Computed values

r2SCAN run on normal Si–Si bond in the vicinity of the Si(001)-SiO₂ interface (model no. 3), 1.6 Å into the Si from interface 1, total charge 0, reaction: Si-Si + HCl → Si-Cl + H-Si (remark: one path at one site in one model; not checked against measurements) finished: initial-state energy, EIS, with the lone neutral site and HCl in the gas phase as the energy zero = 0.51 eV, energy of the reaction-path end point relative to the neutral site and HCl at infinite separation = 0.99 eV